Q: What does DFT (r2SCAN) give for a Zn atom (neighbours O at 1.82, 1.94 and 1.97 Å; nearest metal Ga at 2.67 Å; 1.77 Å from the defect) at an O vacancy (charge +2; the missing O was bonded to 1 Ga and 3 Zn; nearest metals Zn at 1.8 Å, Ga at 2.0 Å, Zn at 2.8 Å, Zn at 2.8 Å and In at 3.5 Å) in amorphous InGaZnO4 of low density (5.24 g/cm³) (remark: not checked against measurements; a learned potential made the glass; includes a lasting rearrangement of the glass; without the cell's charged background, about 0.2 eV higher per unit of positive charge; with the core hole its sign may differ)?
A: The initial-state Zn 1s binding-energy shift (relative to its element's mean in the defect-free film) is 0.67 eV and the initial-state Zn 1s binding-energy shift (relative to the same atom without the defect) is 0.75 eV.

Q: What does HSE06-D3(BJ)//r2SCAN+rVV10 give for the reaction [C2H3O2]* + Hf(NEtMe)4 → NEtMe* + [C2H3O2]Hf(NEtMe)3 (Hf(NEtMe)4 = tetrakis(ethylmethylamido)hafnium) at a full inhibitor layer of acetic acid (bound by AcOH + OH* → C2H3O2* + H2O; 3.4 per nm²), less one molecule per cell, on OH-terminated amorphous SiO2 (4.1 OH nm⁻²) (in-plane cell area 1.45 nm²) (remark: not checked against measurements; one patch of a glass that a learned potential made; the slab has a lower form)?
A: The reaction energy (from the separated reactants to the adsorbed products) is -1.49 eV and the reaction energy (from the separated reactants to the separated products) is -0.72 eV.

Q: What does DFT (LDA) give for wurtzite AlN with 2.08% Li and 4.17% Ti on the cation sublattice (unstressed, disorder represented by a single Al45Ti2LiN48 quasirandom cell) (remark: not checked against measurements)?
A: The lattice constant a is 3.102 Å and the lattice constant c is 4.937 Å.

Task: estimate the rev-vdW-DF2//r2SCAN+rVV10 result for the reaction [C2H5O]* + Hf(MeCp)2Me(OMe) → Me* + [C2H5O]Hf(MeCp)2(OMe) (Hf(MeCp)2Me(OMe) = methoxo(methyl)bis(methylcyclopentadienyl)hafnium) at a full inhibitor layer of ethanol (bound by EtOH → C2H5O* + ½ H2; 5.7 per nm²) on bare Ru(0001) (1.57 nm² cell) (remark: not checked against measurements; the separated products may be too high).
Answer: reaction energy (from the separated reactants to the separated products) -0.14 eV

Q: What does HSE06-D3(BJ)//r2SCAN+rVV10 give for the etch step PF3(g) → F (on 2 Hf) + PF2 (on 1 Hf and 1 O) (PF3 breaking its P-F bond) on clean (001) facet of m-HfO2 (1.06 nm² slab cell) (remark: not checked against measurements; the surface is metastable, as it has a lower form)?
A: The adsorption energy before reaction (negative if bound) is -0.76 eV and the reaction energy (from the separated reactants to the product) is -3.22 eV.